r2SCAN meta-GGA predicts that platinum dialuminide in No. 225 (fluorite-type structure, in biaxial tension in (110), equal strains in the plane, free along its normal) has a lowest vibrational frequency of a small supercell biaxially strained by 3% (rigid translations removed, imaginary shown as negative) of 1.10 THz.
r2SCAN meta-GGA gives BAs in F-43m (in compression along [111], other stresses relaxed) a lowest vibrational frequency of a small supercell strained 22% in compression (rigid translations removed, imaginary shown as negative) of 3.99 THz.